At the DFT-r2SCAN level, the Ta_Nb defect (site 2 of 2) in Nb3SnS6 (space group P6322, No. 182) (1 of 12 replaced) shows a unit cell dimension a of 5.827 Å, a lattice constant c of 14.48 Å, a mean distance between the dopant and its 6 nearest neighbours of 2.475 Å and a relative change in mean atomic volume of 0.006 %.